{"formula": "monoclinic MnFeO3", "sg": "C2, monoclinic", "xc": "r2SCAN+U", "density ρ [g/cc]": 5.19, "experiment": "MnFeO3 (bixbyite, Ia-3): density = 4.945 g/cm³"}
{"formula": "triclinic MnFe2NbO6", "sg": "P1, triclinic", "xc": "r2SCAN", "density ρ [g/cc]": 5.42, "cohesive energy (E_coh) [eV atom⁻¹]": 5.71}
{"formula": "tetragonal CsRbNa4O3", "sg": "I4mm, tetragonal", "xc": "r2SCAN", "density ρ [g/cc]": 3.76, "decomposition energy ΔEd (compound minus competing phases) [meV per atom]": 15, "cohesive energy (E_coh) [eV atom⁻¹]": 2.84}
{"formula": "CsCd2ScTe4", "sg": "P3m1", "xc": "r2SCAN", "density ρ [g/cc]": 5.26, "decomposition energy ΔEd (compound minus competing phases) [meV per atom]": 37, "cohesive energy (E_coh) [eV atom⁻¹]": 2.99}
{"formula": "CoMn4Cr3F20", "sg": "P-1", "xc": "r2SCAN+U", "density ρ [g/cc]": 3.75, "decomposition energy ΔEd (compound minus competing phases) [meV per atom]": 34}
{"formula": "monoclinic V5F12", "sg": "C2, monoclinic", "xc": "r2SCAN+U", "density ρ [g/cc]": 3.91}
{"formula": "rhombohedral LiMoN2", "sg": "R3m, rhombohedral", "xc": "r2SCAN", "density ρ [g/cc]": 5.65, "cohesive energy (E_coh) [eV atom⁻¹]": 4.82, "density of states at the Fermi level [per eV per atom]": 0.59}
{"formula": "tetragonal Pu2MgRu", "sg": "P4/mmm, tetragonal", "xc": "PBE", "density ρ [g/cc]": 11.03, "decomposition energy ΔEd (compound minus competing phases) [meV per atom]": 67, "cohesive energy (E_coh) [eV atom⁻¹]": 3.77, "density of states at the Fermi level [per eV per atom]": 2.40}
{"formula": "monoclinic LiNiO2", "sg": "C2/m, monoclinic", "xc": "r2SCAN+U", "density ρ [g/cc]": 4.85, "decomposition energy ΔEd (compound minus competing phases) [meV per atom]": 21, "density of states at the Fermi level [per eV per atom]": 0.23, "experiment": "LiNiO2 (layered, R-3m): density = 4.8 g/cm³ (theoretical (crystallographic) density)"}
{"formula": "orthorhombic YCo2Ga", "sg": "Pmma, orthorhombic", "xc": "r2SCAN", "density ρ [g/cc]": 6.96, "decomposition energy ΔEd (compound minus competing phases) [meV per atom]": 38, "cohesive energy (E_coh) [eV atom⁻¹]": 4.45, "density of states at the Fermi level [per eV per atom]": 0.62}
{"formula": "VMoC2", "sg": "R-3m", "xc": "r2SCAN", "density ρ [g/cc]": 7.36, "decomposition energy ΔEd (compound minus competing phases) [meV per atom]": 183, "cohesive energy (E_coh) [eV atom⁻¹]": 6.58, "density of states at the Fermi level [per eV per atom]": 0.55}
{"formula": "orthorhombic BrF5", "sg": "Pnma, orthorhombic", "xc": "r2SCAN", "density ρ [g/cc]": 3.17, "decomposition energy ΔEd (compound minus competing phases) [meV per atom]": -116, "cohesive energy (E_coh) [eV atom⁻¹]": 1.95, "experiment": "BrF5 (solid): density = 3.09 g/cm³ (212 K, solid at melting point)"}
{"formula": "cubic LaMn", "sg": "Pm-3m, cubic", "xc": "r2SCAN", "density ρ [g/cc]": 5.85, "decomposition energy ΔEd (compound minus competing phases) [meV per atom]": 74, "cohesive energy (E_coh) [eV atom⁻¹]": 3.52, "density of states at the Fermi level [per eV per atom]": 0.81}
{"formula": "tetragonal MnBe2B2", "sg": "I4/mmm, tetragonal", "xc": "r2SCAN", "density ρ [g/cc]": 4.00, "cohesive energy (E_coh) [eV atom⁻¹]": 4.80, "density of states at the Fermi level [per eV per atom]": 0.14}
{"formula": "rhombohedral MnFe3CoIr3", "sg": "R-3m, rhombohedral", "xc": "r2SCAN", "density ρ [g/cc]": 13.37, "decomposition energy ΔEd (compound minus competing phases) [meV per atom]": 43, "cohesive energy (E_coh) [eV atom⁻¹]": 5.65, "density of states at the Fermi level [per eV per atom]": 0.49}
{"formula": "orthorhombic OsN2Br2", "sg": "Fmm2, orthorhombic", "xc": "rev-vdW-DF2", "density ρ [g/cc]": 5.68, "decomposition energy ΔEd (compound minus competing phases) [meV per atom]": 505}
{"formula": "MgBr2", "sg": "Ibam", "case": "no spin", "xc": "r2SCAN+rVV10", "density ρ [g/cc]": 3.22, "cohesive energy (E_coh) [eV atom⁻¹]": 3.17, "experiment": "MgBr2 (P-3m1): density = 3720 kg/m³ (298 K), cohesive energy = 214 kcal/mol (298 K)"}
{"formula": "trigonal Cs2Au2Sb", "sg": "P-3m1, trigonal", "xc": "r2SCAN", "density ρ [g/cc]": 6.53, "decomposition energy ΔEd (compound minus competing phases) [meV per atom]": 36, "cohesive energy (E_coh) [eV atom⁻¹]": 2.66}
{"formula": "double perovskite Sr2CoFeO6", "sg": "Fm-3m", "xc": "r2SCAN+U", "density ρ [g/cc]": 5.68, "decomposition energy ΔEd (compound minus competing phases) [meV per atom]": 43, "density of states at the Fermi level [per eV per atom]": 0.14}
{"formula": "tetragonal Mg4NiO5", "sg": "I4/m, tetragonal", "xc": "r2SCAN+U", "density ρ [g/cc]": 4.23, "decomposition energy ΔEd (compound minus competing phases) [meV per atom]": 3}
{"formula": "cubic PmPtBi", "sg": "F-43m, cubic", "xc": "r2SCAN", "density ρ [g/cc]": 11.59, "decomposition energy ΔEd (compound minus competing phases) [meV per atom]": -140, "density of states at the Fermi level [per eV per atom]": 0.01}
{"formula": "K2MnO2", "sg": "Ibam", "xc": "r2SCAN", "density ρ [g/cc]": 3.21, "cohesive energy (E_coh) [eV atom⁻¹]": 3.70}
{"formula": "hexagonal Li2NbMoO4", "sg": "P-6m2, hexagonal", "xc": "r2SCAN", "density ρ [g/cc]": 5.94, "decomposition energy ΔEd (compound minus competing phases) [meV per atom]": 151, "cohesive energy (E_coh) [eV atom⁻¹]": 5.56, "density of states at the Fermi level [per eV per atom]": 0.18}
{"formula": "NaH2F3", "sg": "P-1", "xc": "r2SCAN+rVV10", "density ρ [g/cc]": 2.21, "decomposition energy ΔEd (compound minus competing phases) [meV per atom]": 32, "cohesive energy (E_coh) [eV atom⁻¹]": 3.56}
{"formula": "hexagonal LiCaBO3", "sg": "P-6, hexagonal", "xc": "r2SCAN", "density ρ [g/cc]": 2.65, "decomposition energy ΔEd (compound minus competing phases) [meV per atom]": 19, "cohesive energy (E_coh) [eV atom⁻¹]": 5.92}
{"formula": "NpOs2", "sg": "Fd-3m", "xc": "PBE", "density ρ [g/cc]": 19.17, "decomposition energy ΔEd (compound minus competing phases) [meV per atom]": 33, "cohesive energy (E_coh) [eV atom⁻¹]": 7.30, "density of states at the Fermi level [per eV per atom]": 0.80}
{"formula": "triclinic (N3S4)(HSO4)", "sg": "P1, triclinic", "xc": "r2SCAN+D4", "density ρ [g/cc]": 2.16, "decomposition energy ΔEd (compound minus competing phases) [meV per atom]": 251}
{"formula": "hexagonal ScPtZn", "sg": "P63/mmc, hexagonal", "xc": "r2SCAN", "density ρ [g/cc]": 10.06, "cohesive energy (E_coh) [eV atom⁻¹]": 4.64, "density of states at the Fermi level [per eV per atom]": 0.689}
{"formula": "KSnP", "sg": "P63mc", "xc": "r2SCAN+rVV10", "density ρ [g/cc]": 3.56, "decomposition energy ΔEd (compound minus competing phases) [meV per atom]": 22, "cohesive energy (E_coh) [eV atom⁻¹]": 3.09}
{"formula": "cubic LuScAu2", "sg": "Fm-3m, cubic", "xc": "PBE", "density ρ [g/cc]": 12.15, "decomposition energy ΔEd (compound minus competing phases) [meV per atom]": 14, "cohesive energy (E_coh) [eV atom⁻¹]": 4.42, "density of states at the Fermi level [per eV per atom]": 0.60}
{"formula": "hexagonal La3NiSb5", "sg": "P63/mcm, hexagonal", "xc": "r2SCAN", "density ρ [g/cc]": 7.26, "decomposition energy ΔEd (compound minus competing phases) [meV per atom]": 171, "cohesive energy (E_coh) [eV atom⁻¹]": 4.16, "density of states at the Fermi level [per eV per atom]": 0.52}
{"formula": "tetragonal La2YAuO4", "sg": "P4/mmm, tetragonal", "xc": "PBE", "density ρ [g/cc]": 6.80, "decomposition energy ΔEd (compound minus competing phases) [meV per atom]": 132, "cohesive energy (E_coh) [eV atom⁻¹]": 6.41}